HSE06 gives a (100) film of ZrCo2P2 (about 7 Å thick (on the ordered crystal's own axes), with Cu for the outermost Co) a calculated Eg of 0.00 eV. MS-PBEl gives Ba4Pd8As4Bi3Sb (Amm2) a calculated Eg of 0.00 eV. HSE12s gives the (10-10) BaMnP2Se8 surface (P-3) (10.5 Å thick film) a calculated Eg of 0.44 eV. HSE06 gives the (110) surface of HfNbMn2 (P4/mmm) (8.7 Å film) a calculated Eg of 0.00 eV. r2SCAN predicts that Mo3MnGa2C2 (P3m1) has a calculated Eg of 0.00 eV. HISS gives the (010) SnSiGe2 surface (Pmc21) (H-terminated 21.3 Å slab) a calculated Eg of 0.96 eV. HSE06+D3 predicts that a nanosheet of Ga2TeS (P-3m1) (thickness of 2 layers) has a calculated Eg of 1.56 eV. HSE06 predicts that GaAlGe (F-43m) has a calculated Eg of 0.00 eV. sX-LDA predicts that Si3Ge2Sn (Cm) has a calculated Eg of 0.39 eV. TM predicts that CaAu2AgAl2 (P-3m1) has a calculated Eg of 0.00 eV. DD-r²SCANH gives Nb2O5 (P21/m) a calculated Eg of 4.98 eV. Measurements on Nb2O5 (phase not stated) find a band gap of 3.4 eV (approximate). rVV10 gives the (100) TaPd surface (P4/nmm) (4.9 Å thick film) a calculated Eg of 0.00 eV.